| Compound | Symmetry | System | Functional | Result |
|---|---|---|---|---|
| Ba3Cu3Si2 | R-3m | neutral Ba vacancy (18-fold site), 32-atom cell, from the pure elements | DFT-r2SCAN | E$_f$ 0.57 eV |
| Rb$_4$KH$_5$ (rubidium potassium hydride) | R$\bar{3}$m | neutral missing Rb atom (site 2 of 2), 40-atom supercell | r2SCAN+D4 | net spin magnetic moment per cell 0.999 Bohr magnetons; highest spin magnetic moment among all atomic sites 0.121 Bohr magnetons |
| ScAgTe$_2$ (scandium silver telluride) | P$\bar{4}$2$_1$m | (001) face, 4.6 Å thin film | r2SCAN+D3(BJ) | E$_{vac}$ − E$_{CBM}$ 4.04 eV |
| intermetallic MnCo$_5$Ga$_6$ | Immm | - | PBEsol+DMFT | largest local d moment surviving at long times in the paramagnet 2.511 Bohr magnetons; highest instantaneous on-site magnetic moment of the d electrons 2.918 Bohr magnetons |